Calculated properties

gas-phase oxidative addition Pt(CH3)2(cod) + CH3CH2I → Pt(C2H5)(CH3)2(cod)I, cod: 1,5-cyclooctadiene by PBE0-D3(BJ)//ωB97X-D3(BJ) (remark: the same calculation in ωB97M-V missed its lab check on transition metals' reaction enthalpies) → enthalpy change of the reaction at 298 K -6.1 kJ/mol
WSi2 (tungsten silicide) (I4/mmm), F bound to the Si vacancy by RPBE on rescaled r2SCAN geometries (remark: not checked against measurements) → log10 of the vacancy concentration per host atom required to trap 50% of the F at 100 °C -55.9, log10 of the vacancy concentration per host atom required to trap 50% of the F at 400 °C -31.0, log10 of the vacancy concentration per host atom required to trap 50% of the F at 800 °C -19.4
non-crystalline In-Zn oxide of metal composition In:Zn = 1:5, O atom (bonded to 2 In and 2 Zn; 3.57 Å from the defect) at interstitial H (charge +1; as a hydroxyl; nearest metals Zn at 2.3 Å, Zn at 2.4 Å, Zn at 2.8 Å, Zn at 2.8 Å and Zn at 2.8 Å) by HSE06 on r2SCAN geometries (remark: such values missed their lab check; a learned potential made the glass) → ¹⁷O quadrupolar coupling constant C_Q 2.01 MHz
the aqueous cleavage of the Si-Si bond of SiH2(OH)-SiH3 (a cluster model of silicon) by acid hydrolysis with H3O⁺, 3 further explicit waters, etchant at 1 mol/L, direct path with no adduct by LC-ωPBE-D3(BJ)/SMD//B3LYP-D4 (remark: this method missed its lab check; probably too high, as the hydronium must stay beside the bond) → Gibbs free energy of the reactant complex relative to the separated reactants at 25 °C 32.2 kJ/mol, Gibbs free energy of the transition state (Si–O formation, Si–Si cleavage and 3 H transfers) relative to the separated reactants at 25 °C 168.4 kJ/mol, relative Gibbs energy of the post-reaction complex (25 °C, separated reactants as zero) -55.5 kJ/mol
reaction MoCp(CO)2(NO)* + O* → MoCp(CO)(NO)* + CO2* on Mo(110) precovered with 4.6 O per nm², supercell area of 1.75 nm² by RPBE//rev-vdW-DF2 (remark: the barrier may be too high, as the path starts above the reactants' lowest state) → activation barrier with respect to the separately adsorbed reactants 3.09 eV
α-Ga2O3 (R-3c) with Si on 1.56% of the Ga sites (6.5×10²⁰ cm⁻³), periodic array of neutral dopants, at the undoped r2SCAN lattice, no spin-orbit coupling by LAK on r2SCAN geometries (remark: not checked against measurements) → Fermi energy measured from the bottom of the conduction band in the dopant-free host with as many added electrons and a uniform neutralizing background 0.865 eV
zb-Al0.75Sc0.25N with 4.17% P on the anion sublattice, fully relaxed Al36Sc12P2N46 supercell, one special quasi-random structure by r2SCAN+rVV10 → Al effective coordination number 3.8, mean bond length around Al 1.912 Å, Sc effective coordination number 4.0, mean bond length around Sc 2.080 Å, N effective coordination number 3.8, mean bond length around N 1.937 Å
bilayer of PtSSe (Se-Pt-S from the bottom) on H-MoTe2 sliding from AbA BcA to AbA CaB stacking, stacking listed bottom to top, anions in uppercase, layers strained to a common in-plane lattice constant by LDA (remark: not checked against measurements) → peak interlayer shear stress (out of AbA BcA stacking) 687 MPa
regular Si–N bond in the interfacial region of Si3N4 on Si(001), 1.8 Å into the amorphous Si3N4 from interface 1, total charge 0, reaction: among the atoms of Si-N + H2, a step that breaks H-H and forms Si-H, Si-H and N-H by RPBE (remark: one path at one site in one model; not checked against measurements) → reaction energy 1.01 eV
breaking of the Si-N bond by F⁻(aq) in silicon nitride modeled as the cluster Si(NH2)3-NH2, with 4 extra explicit water molecules and 1 M etchant, via an associative route by PBE0-D3(BJ)/SMD//B3LYP-D4 (remark: this method missed its lab check) → free energy of the third transition state (Si-N bond breaking) with respect to the isolated reactants at 25 °C 47.0 kJ/mol, relative Gibbs energy of the post-reaction complex (25 °C, separated reactants as zero) -16.5 kJ/mol
amorphous Ga-Zn oxide (Ga:Zn = 1:5), O atom (bonded to 1 Ga and 2 Zn; to 1 Ga and 3 Zn without the defect; 2.50 Å from the defect) at an O vacancy (charge +2; the missing O was bonded to 2 Ga and 1 Zn; nearest metals Ga at 1.9 Å, Zn at 2.2 Å, Zn at 3.3 Å, Zn at 3.5 Å and Zn at 3.5 Å) by LAK on r2SCAN geometries (remark: such values missed their lab check; a learned potential made the glass; includes a lasting rearrangement of the glass) → ¹⁷O quadrupolar coupling constant C_Q 5.27 MHz
interstitial Ti in amorphous Si3N4, charge q = +1, average of all cells by PBEsol on r2SCAN geometries (remark: not checked against measurements; a learned potential made the glass; the guest binds to a flaw of the glass in some cells; a lower path may be missing) → diffusion barrier for 10 Å of travel starting at the global-minimum site 3.82 eV
H-terminated Ge(110) surface, one H atop each top Ge atom, after Br substitution of 8.8 H nm⁻², 1.36 nm² supercell by RPBE//r2SCAN+rVV10 (remark: a rebuilt layer, which a real surface needn't reach; r2SCAN+rVV10 missed its lab check on level shifts) → ΔE_vac vs. the unmodified surface (referenced to the potential deep in the slab) 1.31 eV
o-hafnium(IV) oxide (Pca21), substitutional Ti impurity at the Hf site adjacent to interstitial O, spin-1/2 center with charge +1 and roughly C1 symmetry by PBEsol on HSE06 geometries (remark: this charge is never the stable one; the electron may be partly the host's own) → total spin population on the Hf atoms 0.00 electrons, total spin population on the O atoms 1.00 electrons, total spin population on the Ti atoms -0.01 electrons
gaseous C2H3F, name: fluoroethylene by G0W0@ωB97X-D3(BJ)//ωB97X-D3(BJ) (remark: not checked against measurements) → binding energy of occupied level 7, counted from the highest, with levels of like energy grouped 20.7 eV, binding energy of occupied level 8, counted from the highest, with levels of like energy grouped 25.1 eV, binding energy of occupied level 9, counted from the highest, with levels of like energy grouped 38.2 eV
Ta2C (P-3m1), Os on Ta's site by r2SCAN → partial charge on osmium from Bader analysis -0.56 e, Os magnetic moment 0 Bohr magnetons, trace of the relaxation volume tensor -3.7 Å^3, shortest Os-C interatomic distance 2.17 Å
aqueous-phase hydrolysis of the Si-O linkage by water in the Si(OSiH3)F2-OSiH3 cluster representing SiO2, associative pathway in pure water, 2 extra explicit H2O by ωB97M-V/C-PCM//B3LYP-D4 (remark: this method missed its lab check) → relative Gibbs energy of the post-reaction complex (25 °C, separated reactants as zero) 32.5 kJ/mol
Ni2Al3 (P-3m1), D513 structure, in tension along [2-1-10], other stresses relaxed by r2SCAN (remark: past the first instability in r2SCAN) → volume strain ε_V in tension at ε = 17.5% 11.8 %, volume strain ε_V in tension at ε = 20% 13.6 %, volume strain ε_V in tension at ε = 22.5% 15.3 %, volume strain ε_V in tension at ε = 25% 17.2 %, volume strain ε_V in tension at ε = 27.5% 18.9 %
fluorine-passivated Si(100)-2×1 surface with a single F on every dimer atom, Cl atom (bonded to Zr; one of 4 alike) of intact adsorbed ZrCl4, 0.85 nm⁻² coverage by r2SCAN on r2SCAN+rVV10 geometries (remark: at best metastable, as a reacted form is lower) → Bader charge on Cl in the ground state -0.55 e, Bader charge of Cl with the core hole (hole charge included) 0.12 e, Bader electrons gained by the adsorbate upon core-hole creation (overestimates the charge transfer) 0.11, initial-state Cl 2p3/2 CLS range over like atoms (max − min) 0.32 eV
ordered Hf0.5Zr0.5O2 (Pc), substitutional C impurity at the O site adjacent to a H interstitial, 2Hf+2Zr-coordinated O site (mean 2.19 Å), net spin polarization 1 μB in the -2 charge state and 0 μB in the -3 charge state, -2 state taken in its metastable configuration by r2SCAN (remark: one charge is never the lowest (negative U); such energies were too low in their lab check) → vertical emission energy for radiative capture of an electron by the defect in charge state -2 1.30 eV, vertical defect-to-conduction-band transition energy, initial charge -3 3.11 eV
free-standing (-111) slab of monoclinic (P21/c) Hf0.5Zr0.5O2 with 6 cation layers, Hf–Zr plane-alternated film, bare, 2 In_Hf and 1 V_O per cell of area 44 Å², dopants in the middle layers by r2SCAN+rVV10 (remark: not checked against measurements) → mean effective coordination number (ECoN) of In 5.9, mean In bond distance 2.160 Å, mean In Bader charge 1.96 e, In–In nearest-neighbour separation 4.20 Å, minimum distance between In and the oxygen vacancy 2.18 Å, avg. bond-vector change (far from dopants) 0.03 Å
HF2⁻-induced splitting of the Si–N bond of the water-solvated silicon nitride cluster Si(OH)3-NHSiH3, with 6 extra explicit water molecules and 1 M etchant, via an associative route by PBE0-D3(BJ)/SMD//B3LYP-D4 (remark: this method missed its lab check; the change with temperature is unreliable; ωB97M-V's Si-N barriers are far below those from measured etch rates) → log10 of the Eyring rate constant per bond (s⁻¹) at 80 °C and 1 M etchant 3.1
AlSb (aluminium antimonide) (F-43m), Sb-core 30° Shockley partial with Sb on the Al site,, Burgers vector 1/6⟨112⟩, line along ⟨110⟩, glide plane (111), core structure: glide set, with its core atoms paired along the line, one defect per 17.5 Å of line by dielectric-dependent r2SCAN hybrid on r2SCAN geometries (remark: the same calculation in r2SCAN missed its lab check in Si; includes the potential of a charged line, which depends on the cell) → binding energy to the dislocation (positive = attractive) for a mid-gap Fermi level, charge state -2 at the core and +1 in the bulk 0.95 eV
non-crystalline In-Ga oxide of metal composition In:Ga = 3:1, Ga atom (bonded to 5 O; 3.98 Å from the defect) at interstitial H (charge +1; as a hydroxyl; nearest metals In at 2.6 Å, In at 2.6 Å, In at 2.6 Å, In at 2.8 Å and In at 3.2 Å) by HSE06 on r2SCAN geometries (remark: such values missed their lab check; a learned potential made the glass; includes a lasting rearrangement of the glass) → ⁷¹Ga quadrupole coupling constant (C_Q) 22.3 MHz
gas-phase dissociation GeH(NMe2)2 → Ge(NMe2)2 + H by CCSD(T)//ωB97X-D3(BJ) (remark: not checked against measurements) → BDE at 0 K 1.28 eV
amorphous mixed oxide of indium, gallium and zinc in the atomic proportions 3:2:1, In atom (bonded to 6 O at 2.12 to 2.30 Å), defect-free, melt-quenched sample 7 by r2SCAN (remark: such values missed their lab check, which had only other elements; a learned potential made the glass) → ¹¹⁵In NMR quadrupolar coupling parameter C_Q 169 MHz, asymmetry parameter of the nuclear quadrupole interaction 0.37
α-quartz silicon(IV) oxide (P3221), substitutional Mg impurity at the Si site adjacent to a substitutional S impurity at the O site, minimum-energy configuration at every charge state by DD-r2SCAN (remark: not checked against measurements) → transition level ε(0/-) measured from the VBM 5.60 eV, pressure coefficient of the (0/-1) charge transition level with respect to the valence band edge 106 meV/GPa, pressure coefficient of E_C − ε(0/-1) 23 meV/GPa
Al(dmap)(CH3)2 adsorbed on Al-terminated NiAl(100), dmap: 1-dimethylamino-2-propoxide by optB88-vdW//rev-vdW-DF2 (remark: the same calculation in rev-vdW-DF2 missed its lab check; some starts fell apart, so it may be short-lived) → adsorption energy (negative values indicate binding) -2.32 eV, formation energy E_f with respect to solid aluminum and gaseous CH4, H2O, NH3 and H2 1.59 eV
cation-codoped polar orthorhombic Hf0.5Zr0.5O2 containing Sr (6.25% of cation sites) and Nb (12.5% of cation sites), zero stress, one Hf13Zr13Nb4Sr2O64 SQS supercell, coherent switching, oxygen moving across the cation planes, Pbcm pathway by LDA (remark: not checked against measurements) → barrier height for polarization switching 121.6 meV per formula unit, reaction energy of polarization switching, E_final − E_initial, without dopant rearrangement -0.8 meV per formula unit, switched charge density along c divided by two (P_s) 71.5 μC cm⁻²
the reaction SiO* → O* + Si* on Si-terminated Mo3Si(110) precovered with 11.8 O per nm², 1.35 nm² cell by r2SCAN+rVV10//rev-vdW-DF2 (remark: the same calculation in rev-vdW-DF2 missed its lab check on clean surfaces' barriers; the layer has a lower arrangement that the search missed; the barrier may be too high, as the path starts above the reactants' lowest state; the saddle has no imaginary mode on a rigid slab; the surface itself rearranges; the layer rearranges into a higher form than its reference, and a lower one may exist) → difference in gas-referenced transition-state energy between the covered and clean surfaces (covered − clean) 0.82 eV
α-aluminum(III) oxide (R-3c), substitutional Si impurity at the Al site adjacent to a substitutional Zn impurity at the Al site, C1 geometry, q = +1 by PBEsol at r2SCAN's lattice → average Si–O bond length over 3 bonds to the defect Si 1.761 Å
Y-O bond-breaking reaction in aqueous etching of Y silicate by the F⁻ ion (cluster model Y(OH)2(H2O)-OSi(OH)3), 1 M etchant, 3 extra explicit solvent waters, competing path to the lowest found, bond from metal to incoming group forms first by LC-ωPBE-D3(BJ)/SMD//B3LYP-D4 (remark: this method missed its lab check; the vibrations don't confirm a saddle; the metal has fewer neighbors than in many solids, so may react far more easily than its film; the metal may hold too few waters; ωB97M-V's barriers on metals are below measured ones; forms with a further bridge, which can be much lower, were left out) → Gibbs free energy barrier at 25 °C (largest rise from the reactants or any preceding minimum) 34.6 kJ/mol